DFT results

ordered InP0.5Sb0.5 (Pmc21) by PET-MAD-S 1.6 (machine-learned potential) → B_0 52 GPa
TaZr4W5 (P4/mmm) by DFT (r2SCAN) → B_0 179 GPa
Cu2HgSiSeS2Te (Cm) by DFT-PBEsol → B_0 69 GPa
ordered CdTe0.375Se0.625 (Cm) by rVV10 → B_0 25 GPa
Re5Fe3 (Cmmm) by DFT-PBEsol → B_0 361 GPa
Sr2RhNiSi2 (P-4m2) by SevenNet-l3i5 (machine-learned potential) → B_0 25 GPa
VCrCo6 (P-6m2) by DFT-PBEsol → B_0 288 GPa
YPtSn (F-43m) by hybrid DFT (HSE06) → B_0 102 GPa
KTlHg2Sb2 (P-3m1) by MACE-MPA-0+D3(BJ) (machine-learned potential) → B_0 24 GPa
ZrHfSnSe6 (P3m1) by r²SCAN+rVV10 → B_0 34 GPa
Rb2CuRhF6 (Fm-3m) by DFT-PBEsol → B_0 76 GPa
Zr4CoRh5Sn4 (Pm) by PET-OMat-S (machine-learned potential) → B_0 146 GPa
LiRhNiGa (F-43m) by PET-OMat-S (machine-learned potential) → B_0 139 GPa
V5Ru2Fe (I4/mmm) by MACE-MPA-0 (machine-learned potential) → B_0 249 GPa
bcc strontium by r²SCAN+rVV10 → B_0 11 GPa [measured: Sr (Fm-3m): bulk modulus 12.1 GPa (isothermal, piston-cylinder compression)]
Ti3Co2Cu (P-3m1) by MACE-MPA-0 (machine-learned potential) → B_0 150 GPa